Simulation summary

We ran r²SCAN+U+rVV10 on MnMoTeO$_{6}$ (No. 18) (at T = 300 K) and found that its phonon frequency below which 50% of the heat is carried for a grain size of 100 nm is 59 cm⁻¹ and its phonon frequency below which 90% of the heat is carried for a grain size of 100 nm is 257 cm⁻¹.
We ran r²SCAN+U on FeH$_{2}$P$_{2}$O$_{7}$ (No. 15) (at T = 600 K) and found that its phonon frequency below which 90% of the heat is carried for a grain size of 100 nm is 251 cm⁻¹.
We ran r²SCAN on Cu2PO4 (P-1) (at 300 K) and found that its phonon frequency below which 50% of the heat is carried for a grain size of 100 nm is 101 cm⁻¹.
We ran r²SCAN on Zn$_{4}$P$_{6}$N$_{12}$S (No. 217) (at T = 600 K) and found that its phonon frequency below which 50% of the heat is carried for a grain size of 100 nm is 87 cm⁻¹ and its phonon frequency below which 90% of the heat is carried for a grain size of 100 nm is 476 cm⁻¹.
When NbO(PO$_{4}$) (No. 33) (at T = 300 K) is calculated with r²SCAN, the phonon frequency below which 50% of the heat is carried for a grain size of 100 nm is 164 cm⁻¹.
When CsVOF$_{3}$ (No. 55) (at T = 300 K) is calculated with r²SCAN+U, the phonon frequency below which 50% of the heat is carried for a grain size of 100 nm is 106 cm⁻¹.
We ran r²SCAN on Cs3(B12H12)Cl (R-3m) (at 300 K) and found that its phonon frequency below which 50% of the heat is carried for a grain size of 100 nm is 28 cm⁻¹ and its phonon frequency below which 90% of the heat is carried for a grain size of 100 nm is 59 cm⁻¹.
When A-site-ordered perovskite SrCu$_{3}$Sn$_{4}$O$_{12}$ (at T = 300 K) is calculated with r²SCAN, the phonon frequency below which 50% of the heat is carried for a grain size of 100 nm is 100 cm⁻¹ and the phonon frequency below which 90% of the heat is carried for a grain size of 100 nm is 224 cm⁻¹.